DFT results

HSE06 on r2SCAN geometries run on underdense amorphous InGaZnO₄ of density 5.53 g/cm³, O atom (bonded to 1 In and 2 Ga; 3.63 Å from the defect) at an O vacancy holding two H (charge 0; as two H on metals; the missing O was bonded to 2 In and 2 Zn; nearest metals In at 2.0 Å, Zn at 2.2 Å, In at 2.3 Å, Zn at 2.5 Å and Zn at 3.5 Å) (remark: such values missed their lab check; a learned potential made the glass) finished: ¹⁷O quadrupole coupling constant (C_Q) = 4.20 MHz